First-principles data

At the r2SCAN level, Sc on Si's site in diamond cubic Si (Fd-3m) (charge -1) (remark: its structure depends on the supercell's size) shows a Sc displacement from the ideal lattice site of 0.05 Å.
At the r2SCAN level, scandium on the carbon site (Sc<sub>C</sub>) in 3C-SiC (q = +3, Sc displaced from the lattice site on relaxation, similar to a vacancy–interstitial complex) shows a Sc displacement from the ideal lattice site of 1.04 Å.